First-principles data

Calculations on a surface Si atom (bonded to 3 N, and to O of the adsorbate; 2.1 Å below the adsorbate-free surface's top heavy atom) beside reacted O2 (split into O (on N) and O (on Si)) on amorphous Si$_{3}$N$_{4}$ surface bearing 4.3 F nm⁻² and 4.3 NH nm⁻² (coverage 0.86 per nm²) with r2SCAN+rVV10 (remark: one small patch, and a learned potential made the glass; the surface is metastable, as it has a lower form; other products may be lower) yield a shortest bond length Si-N of 1.70 Å, a longest bond length Si-N of 1.73 Å and a bond length Si-O (to the adsorbate) of 1.65 Å.